Calculated properties

1. intermetallic Fe<sub>4</sub>Pt<sub>3</sub>CuNi [No. 8]: BEEF-vdW (remark: doubtful: it includes the strain energy of another functional's geometry) mixing enthalpy with respect to C2/m Fe<sub>4</sub>Pt<sub>3</sub>Ni<sub>2</sub> and C2/m Fe<sub>4</sub>Pt<sub>3</sub>Cu<sub>2</sub> -0.233 meV atom⁻¹